{"formula": "interfacial N dangling bond backed by two Si and one Ga, with H added, in Si3N4 on the polar faces of GaN", "case": "a-Si3N4/GaN(0001) Ga-face, interface 1, 1.4 Å into the a-Si3N4", "xc": "DFT (r2SCAN)", "remark": "one site in one model; the carrier is trapped on other atoms nearby; a lower structure may be missing; a form with H as a separate proton is probably lower; not checked against measurements", "binding energy (positive if bound) relative to interstitial H 1.8 Å into the amorphous Si3N4 (Fermi level at the VBM of GaN) [eV]": -1.16}